binary-encounter-Bethe (BEB) theory on Hartree-Fock orbitals with an ωB97M-V threshold run on gaseous ZnEt2(thf), name: diethyl(tetrahydrofuran)zinc (remark: not checked against measurements) finished: peak total electron-impact ionisation cross-section = 25.4 Å², E(σ_max) for electron-impact ionization = 78 eV
binary-encounter-Bethe (BEB) theory on Hartree-Fock orbitals with an ωB97M-V threshold run on gaseous TeHI, name: hydridoiodotellurium (remark: not checked against measurements) finished: peak total electron-impact ionisation cross-section = 11.1 Å², E(σ_max) for electron-impact ionization = 52 eV
binary-encounter-Bethe (BEB) theory on Hartree-Fock orbitals with an ωB97M-V threshold run on gaseous GaMe2(OPh), name: dimethyl(phenoxo)gallium (remark: not checked against measurements) finished: peak total electron-impact ionisation cross-section = 22.5 Å², E(σ_max) for electron-impact ionization = 76 eV
binary-encounter-Bethe (BEB) theory on Hartree-Fock orbitals with an ωB97M-V threshold run on gaseous Mo(OH), name: hydroxomolybdenum (remark: not checked against measurements; Hartree-Fock's electronic state may differ from DFT's) finished: peak total electron-impact ionisation cross-section = 7.44 Å², E(σ_max) for electron-impact ionization = 72 eV
binary-encounter-Bethe (BEB) theory on Hartree-Fock orbitals with an ωB97M-V threshold run on gaseous SeHI, name: hydridoiodoselenium (remark: not checked against measurements) finished: peak total electron-impact ionisation cross-section = 9.93 Å², E(σ_max) for electron-impact ionization = 55 eV
binary-encounter-Bethe (BEB) theory on Hartree-Fock orbitals with an ωB97M-V threshold run on gaseous Cu(dmap), name: (1-dimethylamino-2-propoxo)copper (remark: not checked against measurements; its ionization threshold is unsure; Hartree-Fock's electronic state may differ from DFT's) finished: peak total electron-impact ionisation cross-section = 19.1 Å², E(σ_max) for electron-impact ionization = 92 eV
binary-encounter-Bethe (BEB) theory on Hartree-Fock orbitals with an ωB97M-V threshold run on gaseous Zr(OtBu)2, name: bis(tert-butoxo)zirconium (remark: not checked against measurements; Hartree-Fock's electronic state may differ from DFT's; spin-contaminated) finished: peak total electron-impact ionisation cross-section = 28.2 Å², E(σ_max) for electron-impact ionization = 76 eV
binary-encounter-Bethe (BEB) theory on Hartree-Fock orbitals with an ωB97M-V threshold run on gaseous PtOF2, name: difluorooxoplatinum (remark: not checked against measurements; Hartree-Fock's electronic state may differ from DFT's) finished: peak total electron-impact ionisation cross-section = 7.54 Å², E(σ_max) for electron-impact ionization = 110 eV
binary-encounter-Bethe (BEB) theory on Hartree-Fock orbitals with an ωB97M-V threshold run on gaseous MoH4, name: molybdenum tetrahydride (remark: not checked against measurements; Hartree-Fock's electronic state may differ from DFT's) finished: peak total electron-impact ionisation cross-section = 7.15 Å², E(σ_max) for electron-impact ionization = 66 eV
binary-encounter-Bethe (BEB) theory on Hartree-Fock orbitals with an ωB97M-V threshold run on gaseous TaO(NH2)3, name: triamidooxotantalum (remark: not checked against measurements; Hartree-Fock's electronic state may differ from DFT's) finished: peak total electron-impact ionisation cross-section = 13.0 Å², E(σ_max) for electron-impact ionization = 82 eV
binary-encounter-Bethe (BEB) theory on Hartree-Fock orbitals with an ωB97M-V threshold run on gaseous NbCl2, name: niobium dichloride (remark: not checked against measurements; Hartree-Fock's electronic state may differ from DFT's) finished: peak total electron-impact ionisation cross-section = 11.0 Å², E(σ_max) for electron-impact ionization = 68 eV
binary-encounter-Bethe (BEB) theory on Hartree-Fock orbitals with an ωB97M-V threshold run on gaseous Mo(CO)3(PMe3), name: tricarbonyl(trimethylphosphine)molybdenum (remark: not checked against measurements; Hartree-Fock's electronic state may differ from DFT's) finished: peak total electron-impact ionisation cross-section = 25.7 Å², E(σ_max) for electron-impact ionization = 78 eV